Relaxed structures from a DFT study of interstitial H in amorphous In-Ga-Mg oxide (In:Ga:Mg = 1:1:1)

They can include metastable forms and reference structures, such as a clean host or a free molecule. Learned potentials proposed many of the starting structures, and made any amorphous part.

A periodic cell (Ga22In22Mg22O88), relaxed in r2SCAN:
154
Lattice="12.4633 0 0 0 12.4633 0 0 0 12.4633" pbc="T T T"
Ga 2.921 4.283 0.019
O 10.779 9.855 0.146
Mg 9.13 3.81 0.237
O 6.245 11.232 0.216
In 4.142 11.325 0.158
O 8.477 0.868 0.614
Ga 11.688 0.815 0.903
Mg 6.625 9.473 0.94
O 0.56 11.65 0.942
O 0.147 5.2 1.009
O 4.506 9.346 1.035
O 10.693 2.562 1.112
Mg 8.391 7.264 1.066
O 0.394 7.998 1.239
O 0.697 1.797 1.421
O 5.744 1.526 1.634
Mg 1.779 6.229 1.644
O 6.072 4.791 1.749
O 3.35 12.437 1.657
O 2.666 4.362 1.793
Mg 11.396 6.601 1.791
In 7.09 12.303 1.897
Mg 9.949 9.843 2.022
In 0.6 9.882 2.12
Ga 1.63 0.4 2.168
Ga 9.348 1.628 2.151
In 12.313 3.554 2.247
O 9.84 7.812 2.237
O 6.903 8.019 2.233
O 8.053 10.434 2.206
O 10.557 0.126 2.279
O 8.599 3.434 2.255
O 3.717 7.147 2.644
Ga 3.949 9.024 2.8
In 6.623 3.053 2.896
In 5.81 6.425 2.898
O 2.456 9.982 2.988
O 10.987 5.049 3.091
O 11.377 10.111 3.333
In 4.315 0.746 3.385
O 8.03 1.105 3.402
Mg 2.713 3.587 3.528
O 2.428 1.599 3.557
O 1.268 6.294 3.574
O 5.876 11.933 3.736
O 0.769 12.099 3.704
O 4.779 2.791 3.884
In 7.151 9.535 3.855
Ga 11.345 12.013 3.891
In 9.311 4.306 4.071
O 8.216 6.116 4.078
Ga 9.55 7.375 4.055
O 0.717 3.583 4.187
O 5.106 9.251 4.244
Ga 2.92 6.5 4.3
O 11.355 1.339 4.683
Mg 1.977 10.889 4.676
O 11.181 7.305 4.805
In 12.257 5.48 4.923
O 5.471 6.458 4.873
O 8.877 8.923 4.894
O 7.475 3.592 4.973
Mg 7.269 0.38 5.108
In 0.913 1.644 5.088
O 3.178 4.777 5.189
Mg 11.617 9.169 5.235
O 1.016 9.485 5.392
O 3.5 11.878 5.383
Mg 6.899 5.427 5.536
Mg 5.158 10.84 5.521
O 10.469 11.398 5.502
O 7.295 10.894 5.651
O 3.069 7.525 5.793
In 4.373 3.023 5.889
O 10.409 4.553 5.864
Ga 9.043 10.41 6.043
Mg 4.976 7.942 6.051
Mg 10.366 0.856 6.245
O 5.766 1.256 6.327
O 2.617 2.08 6.504
O 8.478 0.949 6.659
O 0.964 12.448 6.747
Ga 2.807 0.237 6.897
O 0.699 5.684 6.869
In 7.394 2.745 6.961
O 5.598 4.117 7.121
In 2.866 5.845 7.083
O 7.863 5.926 7.102
O 5.266 9.607 7.076
In 1.318 8.835 7.248
Ga 9.481 5.103 7.344
O 11.648 8.923 7.301
O 9.075 10.384 7.899
O 5.164 7.014 7.975
Ga 5.698 0.667 8.126
O 10.933 0.962 8.097
Mg 6.886 10.122 8.051
O 8.915 3.551 8.239
O 3.991 12.43 8.288
Ga 0.025 0.012 8.408
Ga 12.25 5.458 8.432
O 2.43 7.47 8.354
Ga 6.699 6.196 8.504
O 2.433 10.108 8.499
Mg 8.856 0.07 8.559
O 10.486 6 8.579
Mg 4.285 8.794 8.678
Ga 10.75 9.683 8.651
O 6.905 11.945 8.749
O 6.337 2.205 8.941
O 12.253 3.632 8.911
O 2.989 4.78 8.927
Mg 10.523 2.639 9.206
In 4.836 3.744 9.213
In 1.646 2.94 9.446
O 11.8 11.058 9.389
O 1.351 0.8 9.473
O 7.846 7.187 9.63
O 3.537 2.214 9.759
O 6.506 4.847 9.803
Mg 7.834 3.117 9.926
O 6.109 9.56 9.883
Ga 3.221 0.378 9.967
O 9.025 1.511 10.023
O 0.382 6.173 10.05
O 10.232 8.698 10.141
In 2.411 6.542 10.19
Ga 2.179 9.787 10.262
In 9.6 6.362 10.528
O 3.431 8.458 10.638
Mg 6.576 11.407 10.668
Ga 6.799 8.137 10.78
O 8.643 11.336 10.829
O 10.223 4.17 10.949
O 4.945 0.321 11.055
O 2.725 11.377 11.081
O 0.661 9.405 11.194
O 1.519 3.732 11.396
Ga 9.381 9.759 11.373
Mg 12.255 11.198 11.449
Ga 9.332 0.489 11.498
In 12.146 4.799 11.51
O 11.15 0.343 11.695
O 4.582 3.837 11.742
O 7.334 3.16 11.841
O 5.772 7.112 11.904
In 5.615 1.998 12.084
In 6.38 5.093 12.072
O 10.949 6.818 12.096
Ga 11.926 8.354 12.055
O 8.011 8.743 12.135
O 2.812 6.209 12.232
O 8.408 5.726 12.355
Mg 4.032 7.775 12.369
